alpha-aluminium oxide, vacancy on the O sublattice adjacent to a Mg dopant on an Al site (V_O–Mg_Al), charge 0, spin 1/2, about C1 symmetry, nucleus: O with 4 Al at 1.87 to 1.98 Å, 3.26 Å from the atom with the most spin
functional: DFT-HSE06
site-projected net spin of p character (PAW sphere): 0.024 electrons

isolated slab with 5 metal-atom layers built from bulk ferroelectric Pca21 Hf0.5Zr0.5O2 in the (111) orientation, polar axis along c, alternating Hf and Zr planes, 2 H2O adsorbed per 45 Å² surface cell on each side
functional: r²SCAN+rVV10
remark: not checked against measurements; sensitive to the arrangement of H
vacuum level of the positively polarized surface relative to the negatively polarized surface: -1.43 eV
ionisation energy change ΔIE from the bare film (bulk band-edge reference, two-face average): -0.11 eV